DFT results

| Formula | Case | Theory | Remark | Quadrupole coupling C_Q of ⁷¹Ga [MHz] |
|---|---|---|---|---|
| amorphous InGaZnO4 quenched at 3 K/ps | Ga atom (bonded to 4 O at 1.80 to 1.89 Å), no defects, quench #2 | LAK on r2SCAN geometries | such values missed their lab check; a learned potential made the glass | 19.1 |
| amorphous Ga2O3 | Ga atom (bonded to 5 O; 2.37 Å from the defect) at an O vacancy (charge +2; the missing O was bonded to 3 Ga; nearest metals Ga at 1.8 Å, Ga at 2.2 Å, Ga at 2.4 Å, Ga at 2.4 Å and Ga at 3.2 Å) | LAK on r2SCAN geometries | such values missed their lab check; a learned potential made the glass; includes a lasting rearrangement of the glass | 23.5 |